Computed values

tetragonal ordered Hf$_{0.5}$Ti$_{0.5}$N (space group I4$_1$/amd); r²SCAN; unscreened free-carrier plasma energy ħω_p 7.34 eV; lowest unscreened intraband plasma energy over electric-field directions 6.18 eV; position of the lowest plasmon resonance 15.71 eV; −ε′/ε″ (633 nm) 4.5; solar absorptivity of the opaque material 22 %; T$_{lum}$ (film thickness 10 nm) 70 %
monoclinic C$_{10}$H$_{14}$CuIS$_2$ (space group C2/m); r²SCAN+rVV10 shifted to the HSE06 gap; threshold energy for direct absorption of 1 per micrometer 3.29 eV; calculated E$_{onset}$ − E$_g$ 0.05 eV; threshold energy for direct absorption of 10 per micrometer 5.10 eV; α$_{direct}$ at λ = 589 nm 0.00 per μm; theoretical maximum power conversion efficiency of a 0.5 μm thick solar cell from direct absorption 2.1 %
rhombohedral Zr (space group R$\bar{3}$m); r²SCAN; ρλ figure of merit along the worst transport axis 13.9 ×10⁻¹⁶ Ω m²
trigonal RbMgPuCl$_6$ (space group P$\bar{3}$1c); r²SCAN+U; ΔE$_{hull}$ 25 meV/atom; volumetric mass density 3.21 g/cm^3